A substitutional Cd dopant in cubic diamond (carbon) (charge +1, spin 3/2, about Td symmetry, nucleus: C with 4 C at 1.52 to 1.54 Å, 3.66 Å from the atom with the most spin, mean of 12 alike) was studied in r²SCAN on HSE06 geometries, where its net spin on the atom (in its Voronoi cell) equals 0.011 electrons.

Within PW6B95-D3(BJ)//ωB97X-D3(BJ), the entrance-channel complex for gas-phase formation of Mo(SiH2I)I3 from MoI4 and SiH2 by insertion (triplet state) (remark: not checked against measurements) is found to have an enthalpy at 298 K relative to the separated reactants of -122.6 kJ/mol.

Within rev-vdW-DF2, the NH3* + F* → NH2* + HF* step on Ni/Si-terminated NiSi(010) in the b < a < c axis setting (remark: this method missed its lab check) is found to have an activation barrier from the separately adsorbed reactants of 1.66 eV.

Within HISS, Cu_i near the a-HfO2/a-InGaZn4O7 interface (1.7 Å into the amorphous InGaZn4O7 from interface 2, bonded to 4 O at charge +3, bonded to 3 O + 2 Zn at charge +1, Fermi level at the VBM of amorphous InGaZn4O7, against fcc Cu) (remark: one site in one model; includes a wider rearrangement of the stack; the defect moves or rebonds away from this site; its depth differs with its charge; a hybrid's energy for a metal is a doubtful reference; not checked against measurements) is found to have a formation energy (charge +2) of -4.46 eV.

a single In adatom on suspended single-layer 1H-MoS2 containing one S vacancy in its upper face, at 2% biaxial tension was studied in rev-vdW-DF2 on r²SCAN+rVV10 geometries (remark: not checked against measurements; the top is a crossing of two electronic states), where its barrier to pass through the sheet from where it lands (from above) equals 5.64 eV and its barrier to pass through the sheet from where it lands (from below) equals 5.22 eV.

Within r²SCAN+rVV10, a t-HfO2 (101) slab in vacuum (P42/nmc, 5 cation layers) (Miller indices based on a 3.6 × 3.6 × 5.2 Å unit cell, each surface carrying 4 extra O in peroxide form per 45 Å² cell) (remark: not checked against measurements; it may have no barrier to the lower form; only metastable) is found to have a spacing between cation layers 1 and 2 (counted from the surface, mean of both faces) of 3.093 Å and a spacing between cation layers 2 and 3 (counted from the surface, mean of both faces) of 2.958 Å.

Within r²SCAN on HSE06 geometries, Si on B's site next to a vacancy of B in h-BN (P63/mmc) (at the measured lattice, charge -1, spin 1/2, about C1 symmetry, nucleus: N with 3 B at 1.43 to 1.47 Å, 2.43 Å from the atom with the most spin) (remark: in a test radical the isotropic part was over 25% off the all-electron value) is found to have an isotropic ¹⁴N hyperfine coupling a of 11.3 MHz and an axial ¹⁴N hyperfine coupling b (A∥ = a + 2b) of 1.86 MHz.

A Zn atom (bonded to 4 O; 3.44 Å from the defect) at an O vacancy with one H 2.4 Å away (charge -1; as H on metal; the missing O was bonded to 2 In and 2 Zn; the metals nearest to the vacant site are In at 1.8 Å, Zn at 2.2 Å, In at 2.4 Å, Zn at 2.4 Å and Zn at 3.5 Å) in amorphous InZnO_x (In/Zn = 1/2) was studied in LAK on r²SCAN geometries (remark: such values missed their lab check; a learned potential made the glass; it may ionize in a larger cell; metals trap two of the electrons, and in HSE06 such forms are almost never as stable as charge +1), where its quadrupole coupling C_Q of ⁶⁷Zn equals 16.1 MHz.

Within HSE06, V_As near the HfO2/GaAs(110) interface (at 7.1 Å into GaAs off interface 1, the GaAs (110) upper face bordering HfO2, with bonds to 4 Ga) (remark: one site in one model; one charge is only metastable; the defect moves or rebonds away from this site; this method missed its lab check; includes rebonding) is found to have a vertical level above valence band of GaAs (charge -1 to -2) of 1.61 eV, a relaxation energy after the vertical transition (charge -1 to -2) of 0.30 eV, a vertical level above valence band of GaAs (charge -2 to -1) of 0.49 eV, a relaxation energy after the vertical transition (charge -2 to -1) of 0.83 eV and a mass-weighted displacement ΔQ between the charge states (-1/-2) of 18.5 amu^½ Å.

polar orthorhombic (Pca21) HfO2 with C on 1.56% of the anion sites and compensating vacancies on 1.56% of the O sites (Hf32CO62 supercell, cell shape and volume relaxed to zero stress) was studied in HSE06 (remark: not checked against measurements), where its computed band gap (counting any defect levels) equals 3.9 eV.

The removal of one surface atom as SiBr4(g) on initially bare 4H-SiC(11-20), after adsorbing 7.5 HBr per nm² (1.07 nm² cell) was studied in RPBE//r²SCAN+rVV10 (remark: not checked against measurements; an upper bound), where its removal energy (at the easiest site found, with any ligands taken from the surface) equals 5.53 eV.

wurtzite GaN with Sr on 25% of the cation sites and Si on 25% of the cation sites (stress-free, one quasi-random Ga24Sr12Si12N48 cell) was studied in LDA (remark: the same calculation in HSE06 missed its lab check), where its computed band gap (counting any defect levels) equals 0.9 eV.

Within RPBE at r²SCAN's lattice, Ca on Y's site next to N on O's site in cubic Y2O3 (Ia-3) (charge +1, C1 symmetry) is found to have a bond length N-O (at the defect) of 1.405 Å.

Within r²SCAN on HSE06 geometries, a Sc dopant on a La site in hexagonal lanthanum oxide (P-3m1) (charge +1, spin 1/2, about Cs symmetry, nucleus: La with 7 O at 2.34 to 2.80 Å, 2.8 Å from the atom with the most spin, mean of 2 alike) (remark: the isotropic part lacks core polarization) is found to have an isotropic ¹³⁹La hyperfine coupling a of -12.9 MHz and an axial ¹³⁹La hyperfine coupling b (A∥ = a + 2b) of -1.08 MHz.

a shorted metal-ferroelectric-metal structure of Pca2_1 ZrO2(001) with Ti-terminated TiN(111) as top and bottom electrodes (8 cation planes thick, rock-salt TiN strained to fit the film, abrupt single-domain model, polarization counted from cubic fluorite, with 1/2 O added for each outermost cation at its top interface, polarized toward the top interface) was studied in TASK on r²SCAN+rVV10 geometries (remark: not checked against measurements), where its out-of-plane electric field in the film (negative if it opposes the polarization) equals -3.7 MV/cm.

The band of the Si-O stretch of OH bonded to Si (mixed with the motion of the slab's own bonds; 3 modes per cell) at the reacting site after the step O-H* + HfBr4 → O-HfBr3* + HBr on SiO2(101) (α-cristobalite, 4.9 single silanols/nm²) (computational cell 1.6 nm² in area) was studied in rev-vdW-DF2 (remark: not checked against measurements; the product may have lower forms), where its infrared intensity (per cell, field normal to the surface) equals 31 km/mol.

Within r²SCAN with HSE06 band edges + a hydrogenic model with r²SCAN's band mass, the Li interstitial in hexagonal indium nitride (at Δμ(Li) = -0.84 eV vs. the element) (remark: an unsure finite-size correction; a lower state may be missing; not checked against measurements) is found to have a formation energy with Fermi level at valence band top (charge 0) of -0.16 eV.

Within RPBE//rev-vdW-DF2, SiCl2* dissociation to SiCl* + Cl* at the (100) surface of rhodium (remark: the saddle is mainly another motion than the bond's breaking) is found to have an activation barrier from the adsorbed reactant of 0.24 eV and an energy of the transition state relative to the gas-phase reactant of -2.40 eV.

Ge-doped GaP (F-43m, 6.25% of P sites substituted, 1.5×10²¹ cm⁻³) (periodic neutral impurities, r2SCAN lattice of the undoped host, spin-orbit coupling neglected) was studied in LAK on r²SCAN geometries (remark: not checked against measurements), where its shift on doping of the lowest level into which the valence band edge splits equals -0.669 eV, its spectral weight of the lowest level into which the valence band edge splits equals 16 %, its shift on doping of the second-lowest level into which the valence band edge splits equals 0.351 eV and its spectral weight of the second-lowest level into which the valence band edge splits equals 82 %.

the reaction Ru(EtCp)2* + O* → Ru(cyclo[C(CH2CH3)CCHCHCH])(EtCp)* + OH* on Ru(10-15) precovered with 5.9 O per nm² (slab area 1.69 × 10⁻¹⁴ cm² per cell) was studied in harmonic transition-state theory on rev-vdW-DF2 (remark: this method missed its lab check on clean surfaces' barriers; the layer rearranges into a higher form than its reference, and a lower one may exist; an adsorbate's ring lies on the surface, and has nearly left its metal; an adsorbed state may be short-lived; the search may have missed a lower arrangement of the layer; may be too fast, as any rise to the separated fragments isn't counted), where its log10 of the forward rate constant in s⁻¹ (200 °C, per site at unit coverages) equals -2.4, its log10 of the forward rate constant in s⁻¹ (300 °C, per site at unit coverages) equals 0.2 and its log10 of the forward rate constant in s⁻¹ (400 °C, per site at unit coverages) equals 2.1.

graphene (free-standing) with a six-atom, single-ring hole whose 6 rim atoms each bear one F, plus one O atom was studied in HSE06-D3(BJ) on r²SCAN+rVV10 geometries (remark: r2SCAN+rVV10 missed the one such barrier measured; only between two bound sites, not for getting free; partly strain, at r2SCAN+rVV10's lattice constant), where its barrier to pass through the sheet from where it lands equals 1.42 eV.

Within PBEsol, perovskite-phase NaTaO3 ((111) film at 0% biaxial strain, space group Pnma, pseudocubic axes a ≤ b ≤ c, single domain at 0 K and fixed strain) (remark: the same calculation in r2SCAN+rVV10 missed its lab check; functionals give different space groups; the soft mode is very sensitive to the pseudopotentials) is found to have a lowest principal static permittivity of 139, a middle principal static permittivity of 175 and a highest principal static permittivity of 179.

Within r²SCAN+rVV10, the etch step (*Si)2(*SiF)SnF + F2(g) → (*Si)2SnF2 + *SiF2 (F2 breaking the Sn-Si dimer bond; Sn in place of the reacting Si atom) on dimerized Si(100)-(2×1) with one terminal Si-F bond per dimer atom (simulation box with 1.18 nm² in-plane area) (remark: not checked against measurements) is found to have a reaction energy (from the separated reactants to the product) of -7.66 eV.

An O atom (bonded to 3 In at 2.04 to 2.17 Å) in amorphous InZnO_x (In/Zn = 2/1) (sample 7, generated by quenching, no defect introduced) was studied in LAK on r²SCAN geometries (remark: such values missed their lab check; a learned potential made the glass), where its quadrupole coupling C_Q of ¹⁷O equals 2.47 MHz.

Within r2SCAN, the complex formed by a F dopant on an O site and the H interstitial in alpha-alumina (R-3c) (total spin moment of 1 μB in the +1 charge state and 0 μB in the 0 charge state) (remark: one charge is never the lowest (negative U); one vibration describes it poorly; such values missed their lab check) is found to have a Huang Rhys factor (charge +1, from the geometry of charge 0) of 62, an effective phonon energy (charge +1, along the +1/0 configuration coordinate) of 43 meV, a Huang Rhys factor (charge 0, from the geometry of charge +1) of 46, an effective phonon energy (charge 0, along the +1/0 configuration coordinate) of 53 meV and an emission width at 0 K (electron capture at charge +1) of 0.62 eV.

the reaction of adsorbed TiF4 with adsorbed Si to form adsorbed TiF3 and adsorbed SiF on Si/Ti-terminated Ti5Si3(0001) was studied in harmonic transition-state theory on r²SCAN+rVV10//rev-vdW-DF2 (remark: the same calculation in rev-vdW-DF2 missed its lab check on barriers; run without spin, with rev-vdW-DF2's change with spin added; the program warned about an electronic state; a lower path, on which other bonds change too, may exist), where its log10 of the forward rate constant in s⁻¹ (200 °C, per site at unit coverages) equals -3.4, its log10 of the forward rate constant in s⁻¹ (300 °C, per site at unit coverages) equals -0.6, its log10 of the forward rate constant in s⁻¹ (400 °C, per site at unit coverages) equals 1.4 and its log10 of the backward rate constant in s⁻¹ (300 °C, per site at unit coverages) equals -0.9.

Within ωB97X-D3(BJ), the transition state of the gas-phase protolysis AlH(CH3CH(CH3)O)(CH3) + H2 → AlH2(CH3CH(CH3)O) + CH4 (reaction path with spin multiplicity 1) is found to have a Al-C distance (breaking bond) of 2.10 Å, a Al-C Mayer bond order (breaking bond) of 0.67, a H-H distance (breaking bond) of 1.07 Å, a H-H Mayer bond order (breaking bond) of 0.38, a Al-H distance (forming bond) of 1.75 Å and a Al-H Mayer bond order (forming bond) of 0.48.

Within DD-RSH-CAM, Ag on Mg's site in rutile MgF2 (P42/mnm) (remark: this charge state isn't settled) is found to have a distance from the Ag atom to its nearest neighbour, F (charge 0) of 2.05 Å, a displacement of the Ag atom from the lattice site (charge 0) of 0.00 Å, a distance from the Ag atom to its nearest neighbour, F (charge -1) of 2.26 Å, a displacement of the Ag atom from the lattice site (charge -1) of 0.02 Å, a distance from the Ag atom to its nearest neighbour, F (charge -3) of 2.45 Å and a displacement of the Ag atom from the lattice site (charge -3) of 1.34 Å.

Within harmonic transition-state theory on r²SCAN+rVV10//rev-vdW-DF2, the dissociation of adsorbed AlI3 into adsorbed AlI2 and I on PF3-precovered Al/Ni-terminated NiAl(110) (3.2 PF3/nm²) (slab area 0.94 × 10⁻¹⁴ cm² per cell) (remark: the same calculation in rev-vdW-DF2 missed its lab check on clean surfaces' barriers; the saddle has no imaginary mode on a rigid slab; the layer rearranges into a higher form than its reference, and a lower one may exist; any barrier to entering the layer is left out; an earlier saddle may be higher; may be too fast, as any rise to the separated fragments isn't counted) is found to have a log10 of the reaction probability per collision from the gas (300 °C, if the layer doesn't block it) of 0.0.

Within HSE06, F on O's site in amorphous In-Ga-Zn oxide (In:Ga:Zn = 3:2:1) (at an O site originally bonded to Ga at 1.89 Å, Zn at 1.94 Å, In at 2.18 Å, In at 2.49 Å) (remark: a learned potential made the glass; not checked against measurements; one site in one model) is found to have a Fermi level, counted upwards from the conduction band minimum, at which the ion takes two electrons and parts into a neutral O vacancy and a distant ion (charge +1) of 0.83 eV.

N on O's site in a stack of amorphous HfO2 between TiN(001) electrodes (4.5 Å from the electrode's outer plane at interface 1, in the amorphous HfO2, at a site bonded to 3 Hf, 8.6×10¹³ per cm²) was studied in HSE06 (remark: one site in one model; the defect moves or rebonds away from this site; includes a wider rearrangement of the stack; only its sign was checked against measurements), where its shift of the electron barrier (positive if the effective work function rises) equals 0.32 eV.

The 14 O atoms (those within 4 Å of the defect) at an O vacancy holding one H (charge +1; as H on metal; the missing O was bonded to 2 Ga and 2 Zn; nearest metals Ga at 2.2 Å, Zn at 2.4 Å, Ga at 2.4 Å, Zn at 2.6 Å and Ga at 3.5 Å) in amorphous GaZnO_x (Ga/Zn = 2/1) was studied in r2SCAN (remark: not checked against measurements; a learned potential made the glass; without the cell's charged background, about 0.2 eV higher per unit of positive charge), where its mean initial-state O 1s binding-energy shift (relative to the same atoms without the defect) equals 0.12 eV.